sX-LDA gives the (11-20) face of sodium lutetium selenide NaLuSe2 (space group R-3m) (thickness t = 8.0 Å) a theoretical energy band gap of 2.6 eV.

mBEEF gives Br replacing Te in kesterite Cu2ZnGeTe4 (sublattice concentration 1/16) a theoretical width of the largest electronic gap close to EF of 0.441 eV and a theoretical ε(lowest unoccupied) − ε(highest occupied) of 0.000 eV.

r²SCAN+SOC gives the (10-10) surface of Zr6ZnSb2 (space group P-62m) (19.8 Å film) (remark: doubtful: it includes the strain energy of another functional's geometry) a surface energy per unit area of 1.7 J/m^2.

GGA-PBEsol gives a neutral Mo vacancy in Mo2RhPt (space group P4/mmm) (32-atom cell, from the pure elements) a formation energy of 2.3 eV.

r²SCAN predicts that a neutral Zn-site vacancy (site 3 of 3) in cesium cadmium zinc arsenide CsCdZn3As3 (space group Pmm2) (32 atoms/cell) has an average outward movement of the atoms coordinating the defect site of -0.007 Å and a largest displacement of a host atom of 0.165 Å.

HSE06+D3 gives a nanosheet of Zr3SSe5 (space group P31m) (1L) a conduction band minimum below the vacuum level of 5.0 eV.

rev-vdW-DF2 gives Ta replacing Zr in Zr-Pt-Ga compound Zr4PtGa (space group I422) (sublattice concentration 1/16) (remark: doubtful: it includes the strain energy of another functional's geometry) a substitutional energy of 0.7 eV.

HSE06 predicts that NbMo6 (space group R-3) has a density of states within about 0.4 eV of the Fermi energy of 0.426 states/eV per atom.